{"compound": "Mo3 Si1", "space_group": "Pm-3n", "system": "argon trapped by the molybdenum vacancy", "method": "r²SCAN+rVV10 on rescaled r²SCAN geometries", "remark": "not checked against measurements; the small cell strains the interstitial, raising its energy", "log10 of the vacancies per host atom needed to trap half of the Ar (100 °C)": -96.6, "log10 of the vacancies per host atom needed to trap half of the Ar (400 °C)": -53.7, "log10 of the vacancies per host atom needed to trap half of the Ar (800 °C)": -33.8}
{"compound": "Ni3 Si1", "space_group": "Pm-3m", "system": "argon trapped by the nickel vacancy", "method": "r2SCAN meta-GGA", "remark": "not checked against measurements; the lowest interstitial has a host atom off its site, which may take a high barrier to reach; in the undisturbed crystal it would dissolve less, bind to vacancies more strongly and perhaps move faster; the small cell strains the interstitial, raising its energy", "log10 of the vacancies per host atom needed to trap half of the Ar (100 °C)": -62.5, "log10 of the vacancies per host atom needed to trap half of the Ar (400 °C)": -34.4, "log10 of the vacancies per host atom needed to trap half of the Ar (800 °C)": -21.3}